According to DFT (r2SCAN), the TiNbVIr (110) surface in F-43m (10.9 Å film) has an E_vac − E_F of 4.4 eV.
According to r²SCAN+D3(BJ)-ATM, the TiNiSi-type YPdAl (001) surface (7.7 Å film) has an E_vac − E_F of 3.2 eV.
According to DFT (r2SCAN), the point defect Ag_Pb in a sheet of PbI2 (1 in 12) has an E_vac − E_F of 6.4 eV.
According to HISS, a (110) slab of Ti2ZnGe3 (about 8 Å thick (on the ordered crystal's own axes), with Hf for the outermost Ti) has an E_vac − E_F of 4.1 eV.